| Formula | Symmetry | System | Theory | Remark | Result |
|---|---|---|---|---|---|
| cubic Pd | #225 | oxygen interstitial, under 1 bar of O2, if no compound forms | PBEsol on rescaled r²SCAN geometries | the same calculation in r2SCAN missed its lab check on heats of solution; run without spin, though r2SCAN would give the crystal moments | base-10 logarithm of the solid solubility of oxygen at 100 °C in atoms per matrix atom -16.0; base-10 logarithm of the solid solubility of oxygen at 400 °C in atoms per matrix atom -10.9; base-10 logarithm of the solid solubility of oxygen at 800 °C in atoms per matrix atom -8.5 |
| amorphous Si3N4 surface with 4.3 NH2 nm⁻² and 4.3 NH nm⁻² | - | reaction Mo(CO)6 → Mo(CO)5* + CO at a full inhibitor layer of CF3COOH (bound by CF3COOH + NH2* → C2O2F3* + NH3; 3.4 per nm²), less one molecule per cell,, 1.16 nm² cell, gas at 10 Pa | transition-state theory on ωB97M-V//r²SCAN+rVV10 | not checked against measurements; its edge-sharing tetrahedra may be unusually reactive; one patch of a glass that a learned potential made; the slab has a lower form; with estimated vibrations | log10 of the site-normalized net reaction rate in s⁻¹ at 150 °C, with competing channels neglected -9.7; log10 of the site-normalized net reaction rate in s⁻¹ at 250 °C, with competing channels neglected -8.0; log10 of the site-normalized net reaction rate in s⁻¹ at 350 °C, with competing channels neglected -6.9 |